A Ga atom (bonded to 4 O and 1 H; to 4 O without the defect; 1.73 Å from the defect) at interstitial H (charge -1; as H on metal; nearest metals Zn at 1.7 Å, Ga at 1.7 Å, Ga at 2.6 Å, Ga at 2.6 Å and Ga at 3.3 Å) in a-Ga-Zn-O (cation ratio Ga:Zn = 5:1) was studied in DFT-r2SCAN (remark: not checked against measurements; a learned potential made the glass; usually not the lowest form at this charge; without the cell's charged background, about 0.2 eV higher per unit of positive charge; with the core hole its sign may differ), where its initial-state Ga 1s binding-energy shift (relative to its element's mean in the defect-free film) equals 0.25 eV and its initial-state Ga 1s binding-energy shift (relative to the same atom without the defect) equals -0.12 eV.
A Ga atom (bonded to 4 O; 2.98 Å from the defect) at an O vacancy with one H 4.3 Å away (charge -1; as H on metal; the missing O was bonded to 1 In and 2 Ga; the metals nearest to the vacant site are Ga at 1.6 Å, Ga at 1.7 Å, In at 1.8 Å, Ga at 2.7 Å and Ga at 4.2 Å) in a-In-Ga-O (cation ratio In:Ga = 1:1) was studied in DFT-r2SCAN (remark: not checked against measurements; a learned potential made the glass; metals trap two of the electrons, and in HSE06 such forms are almost never as stable as charge +1; without the cell's charged background, about 0.2 eV higher per unit of positive charge; with the core hole its sign may differ), where its initial-state Ga 1s binding-energy shift (relative to its element's mean in the defect-free film) equals 0.28 eV and its initial-state Ga 1s binding-energy shift (relative to the same atom without the defect) equals 0.01 eV.
Within DFT-r2SCAN, a Ga atom (bonded to 4 O; 3.96 Å from the defect) at interstitial H (charge -1; as a hydroxyl; nearest metals Ga at 2.4 Å, Ga at 2.4 Å, Ga at 2.6 Å, Ga at 2.9 Å and Ga at 3.0 Å) in a-Ga-Zn-O (cation ratio Ga:Zn = 2:1) (remark: not checked against measurements; a learned potential made the glass; metals trap two of the electrons; includes a lasting rearrangement of the glass; without the cell's charged background, about 0.2 eV higher per unit of positive charge; with the core hole its sign may differ) is found to have an initial-state Ga 1s binding-energy shift (relative to its element's mean in the defect-free film) of 0.27 eV and an initial-state Ga 1s binding-energy shift (relative to the same atom without the defect) of -0.02 eV.
Within DFT-r2SCAN, a Ga atom (bonded to 4 O; 3.24 Å from the defect) at an O vacancy holding one H (charge -1; as H on metal; the missing O was bonded to 3 Ga; nearest metals Ga at 1.9 Å, Ga at 1.9 Å, Ga at 2.0 Å, Ga at 2.6 Å and Ga at 3.2 Å) in amorphous Ga2O3 (remark: not checked against measurements; a learned potential made the glass; metals trap two of the electrons; without the cell's charged background, about 0.2 eV higher per unit of positive charge; with the core hole its sign may differ) is found to have an initial-state Ga 1s binding-energy shift (relative to its element's mean in the defect-free film) of 0.14 eV and an initial-state Ga 1s binding-energy shift (relative to the same atom without the defect) of 0.02 eV.
A Ga atom (with a share of the trapped electrons; neighbours O at 1.85, 1.85 and 2.03 Å; nearest metal Ga at 2.49 Å; 1.55 Å from the defect) at an O vacancy holding one H (charge -1; as H on metal; the missing O was bonded to 2 Ga and 1 Zn; nearest metals Ga at 1.5 Å, Ga at 1.5 Å, Zn at 2.0 Å, Zn at 3.8 Å and In at 3.8 Å) in InGaZnO4 in the amorphous phase was studied in DFT-r2SCAN (remark: not checked against measurements; a learned potential made the glass; metals trap two of the electrons, and in HSE06 such forms are almost never as stable as charge +1; without the cell's charged background, about 0.2 eV higher per unit of positive charge; with the core hole its sign may differ), where its initial-state Ga 1s binding-energy shift (relative to its element's mean in the defect-free film) equals -0.12 eV and its initial-state Ga 1s binding-energy shift (relative to the same atom without the defect) equals -0.04 eV.
Within DFT-r2SCAN, a Ga atom (bonded to 4 O; 3.56 Å from the defect) at interstitial H (charge +1; as a hydroxyl; nearest metals Ga at 2.6 Å, Ga at 2.6 Å, Ga at 2.7 Å, Ga at 3.1 Å and In at 3.3 Å) in amorphous In-Ga oxide (In:Ga = 1:2) (remark: not checked against measurements; a learned potential made the glass; includes a lasting rearrangement of the glass; without the cell's charged background, about 0.2 eV higher per unit of positive charge; with the core hole its sign may differ) is found to have an initial-state Ga 1s binding-energy shift (relative to its element's mean in the defect-free film) of 0.32 eV and an initial-state Ga 1s binding-energy shift (relative to the same atom without the defect) of 0.17 eV.
Within DFT-r2SCAN, a Ga atom (bonded to 4 O; 3.90 Å from the defect) at interstitial H (charge -1; as a hydroxyl; nearest metals Ga at 2.6 Å, Ga at 2.6 Å, Ga at 2.8 Å, Ga at 2.8 Å and In at 3.0 Å) in a-In-Ga-O (cation ratio In:Ga = 1:5) (remark: not checked against measurements; a learned potential made the glass; the structure isn't a minimum in HSE06; metals trap two of the electrons, and in HSE06 such forms are almost never as stable as charge +1; includes a lasting rearrangement of the glass; without the cell's charged background, about 0.2 eV higher per unit of positive charge; with the core hole its sign may differ) is found to have an initial-state Ga 1s binding-energy shift (relative to its element's mean in the defect-free film) of 0.16 eV and an initial-state Ga 1s binding-energy shift (relative to the same atom without the defect) of 0.02 eV.
Within DFT-r2SCAN, a Ga atom (bonded to 4 O; to 5 O without the defect; 2.51 Å from the defect) at an O vacancy with one H 2.8 Å away (charge -1; as H on metal; the missing O was bonded to 3 Ga; the metals nearest to the vacant site are Ga at 1.5 Å, Ga at 1.6 Å, Ga at 2.5 Å, Zn at 3.3 Å and Zn at 3.7 Å) in a-Ga-Zn-O (cation ratio Ga:Zn = 1:2) (remark: not checked against measurements; a learned potential made the glass; metals trap two of the electrons, and in HSE06 such forms are almost never as stable as charge +1; without the cell's charged background, about 0.2 eV higher per unit of positive charge; with the core hole its sign may differ) is found to have an initial-state Ga 1s binding-energy shift (relative to its element's mean in the defect-free film) of 0.43 eV and an initial-state Ga 1s binding-energy shift (relative to the same atom without the defect) of -0.01 eV.
Within DFT-r2SCAN, a Ga atom (bonded to 4 O; 3.46 Å from the defect) at interstitial H (charge +1; as a hydroxyl; nearest metals Ga at 2.3 Å, Zn at 2.4 Å, Zn at 2.5 Å, Ga at 2.7 Å and Ga at 2.8 Å) in a-Ga-Zn-O (cation ratio Ga:Zn = 1:1) (remark: not checked against measurements; a learned potential made the glass; without the cell's charged background, about 0.2 eV higher per unit of positive charge; with the core hole its sign may differ) is found to have an initial-state Ga 1s binding-energy shift (relative to its element's mean in the defect-free film) of 0.55 eV and an initial-state Ga 1s binding-energy shift (relative to the same atom without the defect) of 0.12 eV.
A Ga atom (bonded to 4 O and 1 H; to 5 O without the defect; 1.92 Å from the defect) at an O vacancy holding one H (charge -1; as H on metal; the missing O was bonded to 1 In, 2 Ga and 1 Zn; nearest metals Zn at 1.6 Å, Ga at 2.0 Å, Ga at 2.1 Å, In at 2.5 Å and Ga at 2.9 Å) in amorphous 2:3:1 indium-gallium-zinc oxide was studied in DFT-r2SCAN (remark: not checked against measurements; a learned potential made the glass; it may ionize in a larger cell; metals trap two of the electrons, and in HSE06 such forms are almost never as stable as charge +1; without the cell's charged background, about 0.2 eV higher per unit of positive charge; with the core hole its sign may differ), where its initial-state Ga 1s binding-energy shift (relative to its element's mean in the defect-free film) equals 0.10 eV and its initial-state Ga 1s binding-energy shift (relative to the same atom without the defect) equals 0.28 eV.
Within DFT-r2SCAN, a Ga atom (bonded to 4 O; 3.60 Å from the defect) at an O vacancy holding one H (charge +1; as H on metal; the missing O was bonded to 4 In; nearest metals In at 2.2 Å, In at 2.2 Å, In at 2.5 Å, In at 2.6 Å and Ga at 3.6 Å) in a-In-Ga-O (cation ratio In:Ga = 2:1) (remark: not checked against measurements; a learned potential made the glass; without the cell's charged background, about 0.2 eV higher per unit of positive charge; with the core hole its sign may differ) is found to have an initial-state Ga 1s binding-energy shift (relative to its element's mean in the defect-free film) of -0.33 eV and an initial-state Ga 1s binding-energy shift (relative to the same atom without the defect) of -0.01 eV.
A Ga atom (neighbours O at 1.81, 1.82 and 1.93 Å; H at 1.60 Å; nearest metal Ga at 3.05 Å; 1.6 Å from the defect) at an O vacancy holding one H (charge +1; as H on metal; the missing O was bonded to 1 In, 1 Ga and 1 Zn; nearest metals Ga at 1.7 Å, In at 2.3 Å, Zn at 2.4 Å, In at 3.3 Å and Zn at 3.3 Å) in amorphous 2:1:2 indium-gallium-zinc oxide was studied in DFT-r2SCAN (remark: not checked against measurements; a learned potential made the glass; without the cell's charged background, about 0.2 eV higher per unit of positive charge; with the core hole its sign may differ), where its initial-state Ga 1s binding-energy shift (relative to its element's mean in the defect-free film) equals 0.50 eV and its initial-state Ga 1s binding-energy shift (relative to the same atom without the defect) equals 0.45 eV.